DFT results

Within optB88-vdW, an isolated sheet of monoclinic Sn2GeZnO4 (Pm) (1-layer-thick film) is found to have a hole conductivity effective mass (directional harmonic mean) of 4.149 m_e.
An isolated sheet of rhombohedral ordered In0.5Ga0.5S (R3m) (2L) was studied in revPBE+D3(BJ), where its hole conductivity effective mass (directional harmonic mean) equals 3.704 m_e.
Within r2SCAN+D3(BJ), monoclinic Sb4SSe2Te3 (Cm) (remark: doubtful: the gap is so narrow that the bands may be inverted) is found to have a hole conductivity effective mass (directional harmonic mean) of 0.174 m_e.
Within PBEsol, ZrSiC2 (Cm) is found to have a hole conductivity effective mass (directional harmonic mean) of 1.546 m_e.
A sheet of PtZnO2 (P4/nmm) (1 layer) was studied in LDA, where its hole conductivity effective mass (directional harmonic mean) equals 1.273 m_e.
Within LDA (VWN), an isolated sheet of r-boron nitride (5L) is found to have a hole conductivity effective mass (directional harmonic mean) of 1.104 m_e.
monoclinic K4Na4SiGe3As8 (C2) was studied in PBEsol, where its hole conductivity effective mass (directional harmonic mean) equals 1.454 m_e.
Within WC, cubic CsKAgGaF6 (F-43m) (remark: doubtful) is found to have a hole conductivity effective mass (directional harmonic mean) of 2.153 m_e.
Within PBEsol, orthorhombic Li9Sb2As (Cmcm) is found to have a hole conductivity effective mass (directional harmonic mean) of 0.445 m_e and a Li3Sb–Li3As mixing energy (P63/mmc endmembers as reference) of 7.477 meV/atom.
Within PBEsol, monoclinic Cs2Y2Hg2Se3S3 (Cm) is found to have a hole conductivity effective mass (directional harmonic mean) of 0.464 m_e and a CsYHgSe3–CsYHgS3 mixing energy (Cmcm endmembers as reference) of 5.906 meV/atom.
Within LDA, an isolated sheet of monoclinic TiSn2S6 (C2/m) (2L) is found to have a hole conductivity effective mass (directional harmonic mean) of 0.309 m_e.
tetragonal ordered Sc0.5In0.5N (P4/mmm) was studied in PBEsol (remark: doubtful), where its hole conductivity effective mass (directional harmonic mean) equals 0.509 m_e.
tetragonal KLaTi2O6 (I-42m) was studied in r²SCAN (remark: doubtful), where its hole conductivity effective mass (directional harmonic mean) equals 1.271 m_e.